rock-salt YSe in Fm-3m, r2SCAN structure / LAK (remark: the lattice has imaginary phonons at 295 K in one or more functionals) / ⟨v_F⟩ 9.17 ×10⁵ m/s
tetragonal TaBe12 in I4/mmm, #139, after r2SCAN structural relaxation / r2SCAN / ⟨v_F⟩ 7.43 ×10⁵ m/s
rhombohedral Zr2Al4C5 in R-3m, #166, after r2SCAN structural relaxation / LAK / ⟨v_F⟩ 4.18 ×10⁵ m/s
D019 WIr3, after r2SCAN structural relaxation / PBEsol / ⟨v_F⟩ 5.28 ×10⁵ m/s
LaZnGa in P63/mmc, r2SCAN structure / r2SCAN / ⟨v_F⟩ 5.05 ×10⁵ m/s
LuMo6S8 in R-3, r2SCAN structure / r2SCAN / ⟨v_F⟩ 2.11 ×10⁵ m/s
YMgAl in P-62m, r2SCAN structure / LAK / ⟨v_F⟩ 4.77 ×10⁵ m/s
B2 YAl, after r2SCAN structural relaxation / r2SCAN / ⟨v_F⟩ 6.65 ×10⁵ m/s
CaPtSb in Pnma, r2SCAN structure, axes b < a < c / PBEsol / ⟨v_F⟩ 5.51 ×10⁵ m/s
monoclinic SrCu2Sn2 in C2/m, #12, r2SCAN-optimized geometry with lattice parameters b < c < a / r²SCAN + SOC / ⟨v_F⟩ 7.67 ×10⁵ m/s
LiCu2Ge in Fm-3m, r2SCAN structure / LAK / ⟨v_F⟩ 11.3 ×10⁵ m/s
hexagonal HfBeSi in P63/mmc, #194, after r2SCAN structural relaxation / r²SCAN + SOC / ⟨v_F⟩ 5.36 ×10⁵ m/s
Nb5Ge3 in P63/mcm, r2SCAN structure / LAK / ⟨v_F⟩ 2.85 ×10⁵ m/s
beta-brass (CuZn) in Pm-3m, #221, after r2SCAN structural relaxation / PBEsol / ⟨v_F⟩ 13.6 ×10⁵ m/s
cubic LiPt2 in Fd-3m, #227, after r2SCAN structural relaxation / PBEsol / ⟨v_F⟩ 7.86 ×10⁵ m/s
Sc3PbB in Pm-3m, r2SCAN structure / r²SCAN + SOC / ⟨v_F⟩ 2.55 ×10⁵ m/s
orthorhombic VCoB3 in Cmcm, #63, geometry optimized at the r²SCAN level, axis convention c < a < b / LAK / ⟨v_F⟩ 3.62 ×10⁵ m/s
tetragonal KAu4In2 in I4/mcm, #140, after r2SCAN structural relaxation / r²SCAN + SOC / ⟨v_F⟩ 9.24 ×10⁵ m/s
tetragonal LuAu2 in I4/mmm, #139, after r2SCAN structural relaxation / HSE06 / ⟨v_F⟩ 9.70 ×10⁵ m/s
La2InGe2 in P4/mbm, r2SCAN structure / r²SCAN + SOC / ⟨v_F⟩ 4.72 ×10⁵ m/s
orthorhombic Na2In in C2221, #20, r²SCAN meta-GGA geometry, axes labelled b, c, a from longest to shortest / LAK (remark: its Fermi surface is small, so slight doping could change this greatly) / ⟨v_F⟩ 3.68 ×10⁵ m/s
cubic Lu4Rh7Ge6 in Im-3m, #229, after r2SCAN structural relaxation / LAK / ⟨v_F⟩ 3.85 ×10⁵ m/s
hexagonal Li2Pd in P6/mmm, #191, after r2SCAN structural relaxation / r²SCAN + SOC (remark: the lattice has imaginary phonons at 295 K in one or more functionals) / ⟨v_F⟩ 9.51 ×10⁵ m/s
Heusler AgAuZn2, after r2SCAN structural relaxation / HSE06 / ⟨v_F⟩ 16.7 ×10⁵ m/s
tetragonal Nb4CoP in P4/mcc, #124, after r2SCAN structural relaxation / r2SCAN / ⟨v_F⟩ 2.35 ×10⁵ m/s
tetragonal LaCoSi3 in I4mm, #107, after r2SCAN structural relaxation / r²SCAN + SOC / ⟨v_F⟩ 5.36 ×10⁵ m/s
hexagonal PbTaSe2 in P-6m2, #187, after r2SCAN structural relaxation / HSE06 (remark: the lattice has imaginary phonons at 295 K in one or more functionals) / ⟨v_F⟩ 8.57 ×10⁵ m/s
ε-nickel nitride, after r2SCAN structural relaxation / r2SCAN / ⟨v_F⟩ 2.75 ×10⁵ m/s
tetragonal ditantalum boride (Ta2B) in I4/mcm, #140, after r2SCAN structural relaxation / HSE06 (remark: the lattice has imaginary phonons at 295 K in one or more functionals) / ⟨v_F⟩ 6.20 ×10⁵ m/s
Ir3Ge7 in Im-3m, r2SCAN structure / r2SCAN / ⟨v_F⟩ 4.15 ×10⁵ m/s
Ta2AlC MAX phase, after r2SCAN structural relaxation / r²SCAN + SOC / ⟨v_F⟩ 6.79 ×10⁵ m/s
beta-thallium, after r2SCAN structural relaxation / PBEsol (remark: the lattice has imaginary phonons at 295 K in one or more functionals) / ⟨v_F⟩ 13.4 ×10⁵ m/s